Calculated properties

[PBEsol] Si: the Si(001) surface with 1 Al, 2 O and 1 H added, structure f398f0: total energy change from the initial state = -1.45 eV
[PBEsol] HfO2: polar orthorhombic HfO2 with 1 Si, 1 Y and 1 H added, and 2 Hf removed, structure 10c5c9: total energy change from the initial state = 0.67 eV
[PBEsol] Cu: the Cu(111) surface with 1 Cl, 2 O and 1 H added, structure 017cd3: total energy change from the initial state = -0.79 eV